Calculated properties

* 3C-SiC (F-43m) with S on 1.56% of the Si sites (7.6×10²⁰ cm⁻³), periodic array of neutral dopants, at the undoped r2SCAN lattice, site symmetry -43m: r2SCAN (remark: not checked against measurements; another form is close in energy, and other methods may prefer it) mean nearest-neighbor distance of S 1.819 Å, displacement of S from the lattice site 0.00 Å, mean nearest-neighbor distance of the replaced atom in the undoped host 1.887 Å, mean linear lattice strain if the cell were freed -0.081 %, linear lattice strain per dopant density -1.07 Å³, calculated change in the band gap from the dopants' lattice strain alone -0.002 eV
* B-doped diamond (Fd-3m) with [B] = 1.4×10²¹ cm⁻³ (0.781 at.% on C sites), periodic array of neutral dopants, at the undoped r2SCAN lattice, no spin-orbit coupling: r2SCAN (remark: not checked against measurements) dopant scattering potential for holes (rms matrix element times cell volume, between states 0.76 Å⁻¹ apart and 0.51 eV from the band edge) 21 eV Å³
* alpha-quartz silica, (Zr$_\text{Si}$ + S$_\text{O}$) complex, charge +3, spin 1/2, about C1 symmetry, nucleus: O with 2 Si at 1.59 to 1.64 Å, 3.01 Å from the atom with the most spin: r2SCAN on HSE06 geometries (remark: in a test radical the isotropic part was over 25% off the all-electron value) isotropic ¹⁷O hyperfine coupling a -6.67 MHz, axial ¹⁷O hyperfine coupling b (A∥ = a + 2b) -2.22 MHz
* Mo3Si (space group Pm-3n), B trapped at a vacancy of Si: r2SCAN (remark: not checked against measurements) log10 of the vacancies per host atom needed to trap half of the B (100 °C) -71.8, log10 of the vacancies per host atom needed to trap half of the B (400 °C) -39.9, log10 of the vacancies per host atom needed to trap half of the B (800 °C) -25.2